A Zn atom (bonded to 4 O at 1.97 to 2.11 Å) in amorphous In-Ga-Zn oxide (In:Ga:Zn = 1:3:6) (defect-free, quenched sample 4) was studied in r2SCAN (remark: such values missed their lab check; a learned potential made the glass), where its quadrupole coupling C_Q of ⁶⁷Zn equals 43.1 MHz and its field-gradient asymmetry η equals 0.03.